IrCoNiSi6 [I4mm] by PBEsol => formation energy -0.55 eV/atom
MoTaN2 [P-6m2] by SCAN (remark: doubtful: it includes the strain energy of another functional's geometry) => formation energy -0.64 eV/atom
SrNi2As2 [P4/nmm] by PBEsol => formation energy -0.70 eV/atom
Sc3InAl3N7 [I4mm] by PBEsol => formation energy -1.35 eV/atom
Ge2TaAsTe5 [P3m1] by rev-vdW-DF2 => formation energy -0.03 eV/atom
InGa [C2/m] by rSCAN (remark: doubtful: it includes the strain energy of another functional's geometry) => formation energy 0.10 eV/atom
ReMo3S8 [P-6m2] by PBE+D3(BJ) => formation energy -0.86 eV/atom
MnZnCo4O8 [F-43m] by PBE+U => formation energy -1.55 eV/atom
La2FeTiO6 [P4/mmm] by PBEsol => formation energy -2.95 eV/atom
HfZr4AlN6 [Pm] by AM05 (remark: doubtful: it includes the strain energy of another functional's geometry) => formation energy -1.86 eV/atom
Li2CuNbO4 [P-6m2] by PBEsol => formation energy -1.78 eV/atom
HfNbTiN3 [Imm2] by SevenNet-0 (machine-learned potential) => formation energy -1.53 eV/atom
Ge2SbInTe5 [P3m1] by LDA => formation energy -0.14 eV/atom
LaScSi2O7 [C2] by PBE (remark: doubtful: it includes the strain energy of another functional's geometry) => formation energy -3.13 eV/atom
Sr3Mg3N4 [P2/m] by PBE => formation energy -0.53 eV/atom
Na2MgSe2 [Ibam] by LDA => formation energy -1.09 eV/atom